First-principles data

When an O atom (bonded to 1 In, 1 Ga and 2 Zn; 2.61 Å from the defect) at an O vacancy holding one H (charge -1; as H on metal; the missing O was bonded to 1 In, 2 Ga and 1 Zn; nearest metals Ga at 2.0 Å, Zn at 2.0 Å, Ga at 2.2 Å, In at 2.4 Å and Zn at 3.3 Å) in a-InGaZnO4 is calculated with r2SCAN (remark: not checked against measurements; a learned potential made the glass; it may ionize in a larger cell; metals trap two of the electrons, and in HSE06 such forms are almost never as stable as charge +1; without the cell's charged background, about 0.2 eV higher per unit of positive charge; with the core hole its sign may differ), the initial-state oxygen 1s core-electron binding energy minus its mean value in the film without defects is 0.23 eV and the initial-state contribution to the O 1s binding energy shift, referenced to the same atom with no defect present is 0.28 eV.
When cubic Rh (rhodium) (No. 225) (uniaxial tension along [100] superimposed on a constant hydrostatic tensile stress of 2 GPa, other stress components relaxed, stress and strain relative to the hydrostatic state) is calculated with r2SCAN (remark: run without spin, though a magnetic state lies lower at the highest stress; past the first instability in r2SCAN), the d(Rh–Rh) (most elongated Rh–Rh bond, tensile strain ε = 27.5%) is 3.019 Å, the d(Rh–Rh) (most elongated Rh–Rh bond, tensile strain ε = 30%) is 3.054 Å, the d(Rh–Rh) (most elongated Rh–Rh bond, tensile strain ε = 32.5%) is 3.089 Å and the d(Rh–Rh) (most elongated Rh–Rh bond, tensile strain ε = 35%) is 3.125 Å.
We ran optB88-vdW//PBE0-D3(BJ) on the gas-phase reaction Al(EtCp)I2 → AlHI2 + cyclo[C(CHCH3)CHCHCHCH] (remark: not checked against measurements) and found that its ΔH_298K of reaction is 158.1 kJ/mol.
When the reaction pyridine → C5H5N* (in which the surface's Si-Si bond parts) on Si(100)-2×1:H, with a single H on every dimer atom (1.18 nm² supercell, gas pressure 10 Pa) is calculated with transition-state theory on optB88-vdW//r2SCAN+rVV10 (remark: r2SCAN+rVV10 missed its lab check on sticking probabilities), the Arrhenius activation energy for reaction from the adsorbed state (250 °C) is 0.82 eV, the log10 of the rate constant from the adsorbed state in s⁻¹ at 250 °C is 3.7, the log10 of the reverse rate constant in s⁻¹ at 250 °C is 6.9 and the log₁₀ of the forward reaction rate per surface site (s⁻¹) at 250 °C, back reaction ignored is -5.2.